Within LAK, tetragonal caesium superoxide (-1.2% biaxial strain in the (001) plane) is found to have a mean carrier speed at the Fermi energy of 0.968 10⁵ m/s.

L10 RhTi (-1.5% uniaxial strain along [001]) was studied in DFT-PBEsol, where its mean carrier speed at the Fermi energy equals 3.448 10⁵ m/s, its strain energy per atom equals 1.421 meV/atom and its uniaxial stress σ (positive in tension) equals -1.737 GPa.

Within DFT-r2SCAN, Pd2CuGa [P4/mmm] (-1.6% biaxial strain in the (001) plane) (remark: doubtful) is found to have a mean carrier speed at the Fermi energy of 6.050 10⁵ m/s.

PTe [Cmcm] was studied in r2SCAN+rVV10 (remark: doubtful), where its mean carrier speed at the Fermi energy equals 10.82 10⁵ m/s.

Within DFT-r2SCAN, Cu3Au-type Pt3V (at 3 GPa) (remark: doubtful) is found to have a mean carrier speed at the Fermi energy of 2.966 10⁵ m/s.

Within DFT-r2SCAN, trigonal AsAlNSb [P3m1] (on the lattice of InAlNSb) (remark: doubtful) is found to have a mean carrier speed at the Fermi energy of 7.464 10⁵ m/s.

Within DFT (LDA), orthorhombic Cu2Ta [Immm] is found to have a mean carrier speed at the Fermi energy of 5.098 10⁵ m/s.

orthorhombic silver antimony ditelluride [Cmmm] was studied in AM05 (remark: doubtful), where its mean carrier speed at the Fermi energy equals 7.991 10⁵ m/s.